Q: What does DFT-PBEsol give for tetragonal BaMgSbF in P4/nmm (remark: doubtful)?
A: The lattice contribution to the c-axis thermal conductivity at 300 K is 2.510 W/m-K.